compound & space group & theory & Sommerfeld coefficient γ in r2SCAN [mJ/(mol K²)] \\
\hline
Zr₆N₅ & C2/m & r2SCAN with the coupling to phonons & 17.72 \\